Simulation summary

## C14H10IN [Cc]
DFT-HSE06 results
theoretical band gap: 4.1 eV

## Ti₃MnNi₂Al₃ intermetallic [P6̄2m, #189]
DFT-r2SCAN results
μ0M: 0.063 T
spin polarization of the density of states at the Fermi level: 49 %

## Ba₂STe [R3m, #160]
r2SCAN+rVV10 results
theoretical band gap: 1.9 eV

## Sc5Ga2Ge2 [Cmce]
DFT-r2SCAN results
ωp: 2.19 eV
root-mean-square Fermi velocity: 2.89 ×10⁵ m/s
electrical resistivity times electron MFP: 31.9 ×10⁻¹⁶ Ω m²
ħω_p,min: 2.00 eV
maximum Drude plasma frequency: 2.35 eV
ρλ along the most favorable axis: 29.0 ×10⁻¹⁶ Ω m²

## WIrPt intermetallic [Imm2, #44]
DFT-r2SCAN results
number of 5d electrons per tungsten atom in filled states: 4.9
tungsten 5d band centre (filled states only, Fermi level at zero): -3.36 eV
number of 5d electrons per iridium atom in filled states: 7.9
iridium 5d band centre (filled states only, Fermi level at zero): -3.36 eV
number of 5d electrons per platinum atom in filled states: 8.8
platinum 5d band centre (filled states only, Fermi level at zero): -4.20 eV

## Na₃Ag₃CdBr₈ (sodium silver cadmium bromide) [R3̄m, #166]
r2SCAN+rVV10 results
closest Cd–Br contact distance: 2.80 angstrom
closest Ag–Br contact distance: 2.88 angstrom
closest Na–Br contact distance: 2.92 angstrom

## FrBeF₃ (francium beryllium fluoride) [Pnma, #62]
DFT-r2SCAN results
number of 2p electrons per fluorine atom in filled states: 5.7
barycentre of the filled part of the F 2p band referenced to the valence band edge Ev: -1.46 eV

## Th₃Sb₄ (thorium antimonide) [I4̄3d, #220]
r2SCAN+rVV10 results
absolute value of eQV_zz/h at the antimony nucleus: 40.2 MHz
highest Sb NQR frequency: 12.0 MHz